Simulation summary

HSE06 gives a neutral Sn-site vacancy in ScPtNiSn (#216) (cell size N_atoms = 32) a D(E) averaged from about 0.4 eV below to about 0.4 eV above E_F of 0.388 states/eV per atom. PBEsol gives a N-for-O substitution in Rb2PuO2Cl4 (#12) (12.5% N doping) a cell spin magnetic moment of 7 μ_B and a largest local spin magnetic moment μ_spin of 1.633 μ_B. HSEsol gives SrIrSi (#198) a D(E) averaged from about 0.4 eV below to about 0.4 eV above E_F of 0.497 states/eV per atom. r²SCAN gives VGaO3 (010) (#63) (slab thickness = 6.0 Å) (remark: not the ground state) a surface energy of 0.8 J/m^2. SOGGA11 predicts that a Pb-for-Al substitution (12-fold site) in CaRhAl5 (#123) (1 out of 20) has a substitution energy of -0.1 eV. r2SCAN+rVV10 gives a neutral La vacancy (next to 3 Pd and 4 Zn) in La2PdZn (P21/m) (32-atom cell) a D(E) averaged from about 0.4 eV below to about 0.4 eV above E_F of 0.896 states/eV per atom. LDA gives SrAc2S2H4 (100) (#139) (slab thickness = 8.3 Å) (remark: doubtful: it includes the strain energy of another functional's geometry) a surface energy of 1.0 J/m^2. PET-MAD-S 1.6 (machine-learned potential) gives Nb substituting for Ti in Mg2TiIr5B2 (P4/mbm) (1 in 4) a substitution energy of 1.1 eV. PET-MAD-S 1.6 (machine-learned potential) gives Sn substituting for Ga in RuPdGaAl (F-43m) (1 in 8) a substitution energy of 1.2 eV. HSE06 gives a (110) thin film of YZr2Ga (thickness ≈ 8 Å, indices referred to the ordered cell, Ti substituted for the outermost Zr) a calculated bandgap of 0.0 eV. r²SCAN gives Pd2AuCu2 (001) (#12) (slab thickness = 8.6 Å) a D(E) averaged from about 0.2 eV below to about 0.2 eV above E_F of 0.384 states/eV per atom. HSE06 predicts that CdZn4S2Se3 (11-20) (#160) (slab thickness = 7.9 Å) has a surface energy of 0.4 J/m^2.